- MgTe3Zn2 (space group Cc, #9): G₀W₀@r²SCAN, before the exciton computed Eg (G0W0, no excitonic correction) 2.89 eV
- Al2Ba3N4 (space group Pnna, #52): G₀W₀@r²SCAN, before the exciton computed Eg (G0W0, no excitonic correction) 2.80 eV
- geikielite (magnesium metatitanate): G₀W₀@r²SCAN, before the exciton computed Eg (G0W0, no excitonic correction) 5.92 eV
- C12H7O3F (space group P-1, #2): G₀W₀@r²SCAN, before the exciton computed Eg (G0W0, no excitonic correction) 5.15 eV
- Al4BaS7 (space group Pmn2_1, #31): G₀W₀@r²SCAN, before the exciton computed Eg (G0W0, no excitonic correction) 5.07 eV
- Ba4Hf3O10 (space group I4/mmm, #139): G₀W₀@r²SCAN, before the exciton computed Eg (G0W0, no excitonic correction) 5.76 eV
- 3R-copper(I) aluminate: G₀W₀@r²SCAN, before the exciton computed Eg (G0W0, no excitonic correction) 3.11 eV
- AlGaO3 (space group R32, #155): G₀W₀@r²SCAN, before the exciton computed Eg (G0W0, no excitonic correction) 7.06 eV
- B1 calcium telluride: G₀W₀@r²SCAN, before the exciton computed Eg (G0W0, no excitonic correction) 3.23 eV
- K2Mg2O7Si2 (space group P-31m, #162): G₀W₀@r²SCAN, before the exciton computed Eg (G0W0, no excitonic correction) 8.67 eV
- AlCaHSi (space group P3m1, #156): G₀W₀@r²SCAN, before the exciton computed Eg (G0W0, no excitonic correction) 1.17 eV
- tetragonal germanium oxide: G₀W₀@r²SCAN, before the exciton computed Eg (G0W0, no excitonic correction) 4.50 eV
- CaWO4 (space group I41/a): G₀W₀@r²SCAN, before the exciton computed Eg (G0W0, no excitonic correction) 6.57 eV
- Cs3F6Y (space group I4/mmm, #139): G₀W₀@r²SCAN, before the exciton computed Eg (G0W0, no excitonic correction) 9.37 eV
- Ag2F7MgSc (space group Imm2, #44): G₀W₀@r²SCAN, before the exciton computed Eg (G0W0, no excitonic correction) 5.65 eV
- S5Sn2Tl2 (space group C2/c, #15): G₀W₀@r²SCAN, before the exciton computed Eg (G0W0, no excitonic correction) 2.47 eV
- As2BRb3 (space group C2/c, #15): G₀W₀@r²SCAN, before the exciton computed Eg (G0W0, no excitonic correction) 2.66 eV
- K2O5Zr2 (space group Pnna, #52): G₀W₀@r²SCAN, before the exciton computed Eg (G0W0, no excitonic correction) 6.34 eV
- Hf15O32Si (space group P1, #1): G₀W₀@r²SCAN, before the exciton computed Eg (G0W0, no excitonic correction) 6.35 eV
- Na2O (space group Fm-3m): G₀W₀@r²SCAN, before the exciton computed Eg (G0W0, no excitonic correction) 4.61 eV
- RbCaCl3 (space group R-3c): G₀W₀@r²SCAN, before the exciton computed Eg (G0W0, no excitonic correction) 8.63 eV
- AgInTe3Zn (space group Cm, #8): G₀W₀@r²SCAN, before the exciton computed Eg (G0W0, no excitonic correction) 1.03 eV
- Hg2Mo2O7 (space group P2/c, #13): G₀W₀@r²SCAN, before the exciton computed Eg (G0W0, no excitonic correction) 3.73 eV
- C14H7O3N2Cl2F (space group P-1): G₀W₀@r²SCAN, before the exciton computed Eg (G0W0, no excitonic correction) 4.65 eV